Calculated properties

At the PBEsol level, RbCs3KF5 [Cm] shows an electron effective mass of 0.43 electron masses.